Computed values

1. a free-standing (001) film of 6 cation layers cut from tetragonal (P42/nmc) HfO2, indexed on a 3.6 × 3.6 × 5.2 Å cell, with 1 NH3 taken up on each face per 25 Å² cell: one-shot HSE06 on r2SCAN+rVV10 orbitals and geometries (remark: not checked against measurements; the film left that phase as it relaxed, and what it became depends on the search) surface excess energy per unit area relative to the parent crystal and gaseous NH$_3$ at 0 K, averaged over both sides 0.336 J/m2